Simulation summary

## YZrCu (Cmcm)
DFT (r2SCAN) results
remark: metallic, and in good metals electrons carry most of the heat
bulk over shear modulus: 1.99
longitudinal sound speed: 4.63 km/s
transverse sound speed: 2.54 km/s
mean sound speed: 2.83 km/s
Debye temperature: 302 K
minimum lattice thermal conductivity: 0.69 W/(m K)

## Zr5Ta (Cm, no. 8)
DFT (r2SCAN) results
remark: metallic, and in good metals electrons carry most of the heat
bulk over shear modulus: 3.02
longitudinal sound speed: 4.29 km/s
transverse sound speed: 2.06 km/s
mean sound speed: 2.31 km/s
Debye temperature: 245 K
minimum lattice thermal conductivity: 0.59 W/(m K)

## Nb4Ni5Sn5 (I-4)
DFT (r2SCAN) results
bulk over shear modulus: 1.93
longitudinal sound speed: 5.39 km/s
transverse sound speed: 2.98 km/s
mean sound speed: 3.32 km/s
Debye temperature: 373 K
minimum lattice thermal conductivity: 0.90 W/(m K)

## Ni31Si12 (P321, no. 150)
DFT (r2SCAN) results
remark: metallic, and in good metals electrons carry most of the heat
bulk over shear modulus: 2.95
longitudinal sound speed: 6.44 km/s
transverse sound speed: 3.11 km/s
mean sound speed: 3.50 km/s
Debye temperature: 473 K
minimum lattice thermal conductivity: 1.5 W/(m K)

## Zn3SeS2 (Cc)
DFT (r2SCAN) results
bulk over shear modulus: 2.18
longitudinal sound speed: 5.10 km/s
transverse sound speed: 2.72 km/s
mean sound speed: 3.04 km/s
Debye temperature: 330 K
minimum lattice thermal conductivity: 0.78 W/(m K)

## CaAu2F8 (I422, no. 97)
DFT (r2SCAN) results
bulk over shear modulus: 2.16
longitudinal sound speed: 3.31 km/s
transverse sound speed: 1.77 km/s
mean sound speed: 1.97 km/s
Debye temperature: 238 K
minimum lattice thermal conductivity: 0.62 W/(m K)

## Ca2NiCu2 (Immm, no. 71)
DFT (r2SCAN) results
remark: metallic, and in good metals electrons carry most of the heat
bulk over shear modulus: 2.44
longitudinal sound speed: 4.54 km/s
transverse sound speed: 2.33 km/s
mean sound speed: 2.61 km/s
Debye temperature: 291 K
minimum lattice thermal conductivity: 0.72 W/(m K)

## MnRh5B2 (Immm, no. 71)
DFT (r2SCAN) results
remark: metallic, and in good metals electrons carry most of the heat
bulk over shear modulus: 2.55
longitudinal sound speed: 5.80 km/s
transverse sound speed: 2.94 km/s
mean sound speed: 3.30 km/s
Debye temperature: 426 K
minimum lattice thermal conductivity: 1.2 W/(m K)

## La5BiSe4 (Immm, no. 71)
r2SCAN+rVV10 results
remark: metallic, and in good metals electrons carry most of the heat
bulk over shear modulus: 1.98
longitudinal sound speed: 4.13 km/s
transverse sound speed: 2.27 km/s
mean sound speed: 2.53 km/s
Debye temperature: 243 K
minimum lattice thermal conductivity: 0.50 W/(m K)

## C6H14O9 (C2/c)
r2SCAN+rVV10 results
bulk over shear modulus: 2.19
longitudinal sound speed: 4.35 km/s
transverse sound speed: 2.32 km/s
mean sound speed: 2.59 km/s
Debye temperature: 389 K
minimum lattice thermal conductivity: 1.3 W/(m K)

## Nb12SnSb3 (Pmmm)
DFT (r2SCAN) results
remark: metallic, and in good metals electrons carry most of the heat
bulk over shear modulus: 2.35
longitudinal sound speed: 5.58 km/s
transverse sound speed: 2.91 km/s
mean sound speed: 3.26 km/s
Debye temperature: 367 K
minimum lattice thermal conductivity: 0.91 W/(m K)

## K2Tc3S6 (C2/c, no. 15)
DFT (r2SCAN) results
bulk over shear modulus: 1.82
longitudinal sound speed: 4.12 km/s
transverse sound speed: 2.32 km/s
mean sound speed: 2.58 km/s
Debye temperature: 275 K
minimum lattice thermal conductivity: 0.62 W/(m K)

## Y2Rh3Ir (R-3m)
DFT (r2SCAN) results
remark: metallic, and in good metals electrons carry most of the heat
bulk over shear modulus: 2.44
longitudinal sound speed: 5.09 km/s
transverse sound speed: 2.62 km/s
mean sound speed: 2.94 km/s
Debye temperature: 336 K
minimum lattice thermal conductivity: 0.85 W/(m K)

## SrCaAg3 (Cmcm, no. 63)
DFT (r2SCAN) results
remark: metallic, and in good metals electrons carry most of the heat
bulk over shear modulus: 2.52
longitudinal sound speed: 3.32 km/s
transverse sound speed: 1.69 km/s
mean sound speed: 1.89 km/s
Debye temperature: 188 K
minimum lattice thermal conductivity: 0.42 W/(m K)

## La3Si2 (P4/mbm, no. 127)
DFT (r2SCAN) results
remark: metallic, and in good metals electrons carry most of the heat
bulk over shear modulus: 1.82
longitudinal sound speed: 4.27 km/s
transverse sound speed: 2.40 km/s
mean sound speed: 2.67 km/s
Debye temperature: 261 K
minimum lattice thermal conductivity: 0.54 W/(m K)

## HoMnB4 (Pbam, no. 55)
DFT (r2SCAN) results
remark: metallic, and in good metals electrons carry most of the heat
bulk over shear modulus: 0.98
longitudinal sound speed: 7.78 km/s
transverse sound speed: 5.12 km/s
mean sound speed: 5.60 km/s
Debye temperature: 786 K
minimum lattice thermal conductivity: 2.2 W/(m K)

## Y2Co3Ru3B4 (P2/m, no. 10)
DFT (r2SCAN) results
remark: metallic, and in good metals electrons carry most of the heat
bulk over shear modulus: 1.80
longitudinal sound speed: 6.74 km/s
transverse sound speed: 3.81 km/s
mean sound speed: 4.24 km/s
Debye temperature: 551 K
minimum lattice thermal conductivity: 1.5 W/(m K)

## MgCr2O2(PO4)2 (P-1, no. 2)
r2SCAN+U results
bulk over shear modulus: 1.41
longitudinal sound speed: 8.09 km/s
transverse sound speed: 4.88 km/s
mean sound speed: 5.40 km/s
Debye temperature: 727 K
minimum lattice thermal conductivity: 2.0 W/(m K)

## FePt3 (Pmmn)
DFT (r2SCAN) results
remark: metallic, and in good metals electrons carry most of the heat
bulk over shear modulus: 3.62
longitudinal sound speed: 4.29 km/s
transverse sound speed: 1.93 km/s
mean sound speed: 2.17 km/s
Debye temperature: 264 K
minimum lattice thermal conductivity: 0.75 W/(m K)

## CuAuGa2O4 (P-6m2, no. 187)
DFT (r2SCAN) results
bulk over shear modulus: 2.81
longitudinal sound speed: 5.57 km/s
transverse sound speed: 2.74 km/s
mean sound speed: 3.07 km/s
Debye temperature: 406 K
minimum lattice thermal conductivity: 1.2 W/(m K)

## La5Zn3 (P4/mmm, no. 123)
DFT (r2SCAN) results
remark: metallic, and in good metals electrons carry most of the heat
bulk over shear modulus: 1.57
longitudinal sound speed: 3.31 km/s
transverse sound speed: 1.94 km/s
mean sound speed: 2.15 km/s
Debye temperature: 208 K
minimum lattice thermal conductivity: 0.42 W/(m K)

## La2MgNi3Ge4 (P-4m2, no. 115)
DFT (r2SCAN) results
remark: metallic, and in good metals electrons carry most of the heat
bulk over shear modulus: 1.81
longitudinal sound speed: 5.04 km/s
transverse sound speed: 2.84 km/s
mean sound speed: 3.16 km/s
Debye temperature: 358 K
minimum lattice thermal conductivity: 0.86 W/(m K)

## ZnCo3O7 (R-3, no. 148)
r2SCAN+U results
bulk over shear modulus: 2.59
longitudinal sound speed: 5.88 km/s
transverse sound speed: 2.97 km/s
mean sound speed: 3.33 km/s
Debye temperature: 458 K
minimum lattice thermal conductivity: 1.4 W/(m K)

## Ca3Sc2TaN6 (C2/m, no. 12)
DFT (r2SCAN) results
remark: metallic, and in good metals electrons carry most of the heat
bulk over shear modulus: 1.51
longitudinal sound speed: 7.83 km/s
transverse sound speed: 4.64 km/s
mean sound speed: 5.14 km/s
Debye temperature: 657 K
minimum lattice thermal conductivity: 1.8 W/(m K)